Computed values

DFT-PBEsol gives AgCuIn4 in I422, #97 a density of states within about 0.4 eV of the Fermi level of 0.373 states/eV per atom.
DFT-PBEsol predicts that Tl substituting for Sn (site 2 of 5) in Sn5Ge2Si3 in R3m (6.67% Tl) has a density of states within about 0.4 eV of the Fermi level of 0.194 states/eV per atom.
PBE+D3(BJ) gives an In-on-Sn substitution (InSn) in AgNaSn in P63/mmc, #194 (1 in 12) a density of states within about 0.4 eV of the Fermi level of 0.367 states/eV per atom.
DFT (r2SCAN) predicts that CSiSn2 in Pmn21, #31 has a density of states within about 0.4 eV of the Fermi level of 0.328 states/eV per atom.
DFT-PBEsol gives CoMnTi2 in Fm-3m, #225 a density of states within about 0.4 eV of the Fermi level of 0.548 states/eV per atom.
DFT-PBE predicts that A15 Mo3Si in Pm-3n has a density of states within about 0.4 eV of the Fermi level of 0.501 states/eV per atom.
DFT-PBE gives a neutral Ni-on-Al antisite (next to 6 Al and 4 Ni) in Rh2Ni3Al10 in P4/mmm (30-atom cell) a density of states within about 0.4 eV of the Fermi level of 0.449 states/eV per atom.
DFT (r2SCAN) gives a Bi-on-Li substitution (BiLi) in LiPt2 in Fd-3m, #227 (12.5% Bi) (remark: doubtful) a density of states within about 0.4 eV of the Fermi level of 0.333 states/eV per atom.
LAK predicts that ThCr2Si2-type As2BaRh2 in I4/mmm, #139 has a density of states within about 0.4 eV of the Fermi level of 0.657 states/eV per atom.
DFT-PBEsol predicts that a Pb-on-Bi substitution (PbBi) in BiGaMg4 in R-3m, #166 (25% Pb) has a density of states within about 0.4 eV of the Fermi level of 0.193 states/eV per atom.
DFT (r2SCAN) gives an O-on-N substitution (ON) (next to 6 Ta) in N2TaW in Pmm2, #25 (1 in 12) a density of states within about 0.4 eV of the Fermi level of 0.415 states/eV per atom.
In experiments on unstrained Ni3Fe (Pm-3m), the ordered moment is 3 μB (for Fe, ordered alloy, approximate value, neutron scattering). revPBE predicts that Ni3Fe in P4/mmm (under +2.4% of biaxial strain in the (001) plane) has a density of states within about 0.4 eV of the Fermi level of 0.802 states/eV per atom, a spin polarisation near the Fermi level of -59.62 % and a largest spin moment on one atom of 2.852 μB.
LAK gives an Al-on-Si substitution (AlSi) in trichromium silicide in Pm-3n, #223 (1 in 8) a density of states within about 0.4 eV of the Fermi level of 0.632 states/eV per atom.
DFT-PBE predicts that MoN2W in Pmm2, #25 has a density of states within about 0.4 eV of the Fermi level of 0.541 states/eV per atom.
PW91 predicts that Co3CuNi2 in P-3m1, #164 has a density of states within about 0.4 eV of the Fermi level of 1.139 states/eV per atom, a spin polarisation near the Fermi level of -61.04 % and a largest spin moment on one atom of 1.665 μB.
rVV10 predicts that Ge7Si in R3, #146 has a density of states within about 0.4 eV of the Fermi level of 0.203 states/eV per atom.
DFT-PBEsol predicts that an Al-on-Co substitution (AlCo) (next to 3 Co, 4 Ge, 3 Ru and 1 Si) in Co5Ge2Ru2Si2 in P3m1, #156 (20% Al) has a density of states within about 0.4 eV of the Fermi level of 0.849 states/eV per atom, a spin polarisation near the Fermi level of -25.74 %, a net spin moment of the cell of 2.395 μB and a largest spin moment on one atom of 1.130 μB.
DFT-PBEsol gives Ge2PdPt in P21, #4 a density of states within about 0.4 eV of the Fermi level of 0.327 states/eV per atom.
DFT-PBEsol predicts that a neutral Zr-on-Nb antisite in ZrTiNbN3 in Imm2 (30-atom cell) has a density of states within about 0.4 eV of the Fermi level of 0.391 states/eV per atom.
r2SCAN+SOC gives a neutral Sc vacancy (VSc) in Lu3S4Sc in Pm-3m, #221 (32-atom cell) a density of states within about 0.4 eV of the Fermi level of 0.397 states/eV per atom.
revTPSS gives SrAl4 in I4/mmm a density of states within about 0.4 eV of the Fermi level of 0.291 states/eV per atom.
DFT (LDA) gives hafnium indium carbide MAX phase in P63/mmc, #194 a density of states within about 0.4 eV of the Fermi level of 0.276 states/eV per atom.
DFT (LDA) predicts that MoVS2Se2 in P3m1 has a density of states within about 0.4 eV of the Fermi level of 0.418 states/eV per atom and a largest spin moment on one atom of 0.017 μB.
DFT-PBEsol predicts that a neutral W vacancy (VW) (site 1 of 3) in NbS2Se6W3 in P1, #1 (24-atom cell) has a density of states within about 0.4 eV of the Fermi level of 0.464 states/eV per atom.
DFT-PBEsol gives CrB-type niobium monoboride a density of states within about 0.4 eV of the Fermi level of 0.236 states/eV per atom.
DFT-PBEsol gives a N-on-O substitution (NO) in iridium oxide in P42/mnm, #136 (1 in 16) a density of states within about 0.4 eV of the Fermi level of 0.442 states/eV per atom.
DFT (LDA) predicts that In5GaN3As3 in P31m has a density of states within about 0.4 eV of the Fermi level of 0.224 states/eV per atom.
r2SCAN+D3(BJ)-ATM gives RhRu11 in Amm2, #38 a density of states within about 0.4 eV of the Fermi level of 0.790 states/eV per atom.
PW91 gives HfO6RuSr2 in I4/m, #87 a density of states within about 0.4 eV of the Fermi level of 0.286 states/eV per atom, a spin polarisation near the Fermi level of -74.88 % and a largest spin moment on one atom of 1.364 μB.
DFT-PBE predicts that BaHfCCl in R3m has a density of states within about 0.4 eV of the Fermi level of 0.353 states/eV per atom.
DFT (LDA) predicts that a neutral As vacancy (VAs) (6-fold site) in As2Sc2Se2Zr in Pmmm, #47 (28-atom cell) has a density of states within about 0.4 eV of the Fermi level of 0.463 states/eV per atom.
DFT-PBEsol predicts that Te8W3Zr in Pm, #6 has a density of states within about 0.4 eV of the Fermi level of 0.477 states/eV per atom.